Calculated properties

r²SCAN with HSE06 band edges run on ordered Ga0.875Al0.125As (space group #216), substitutional niobium impurity at the aluminum site, atomically ordered alloy finished: lower end of the stable charge-state range = 0.00 e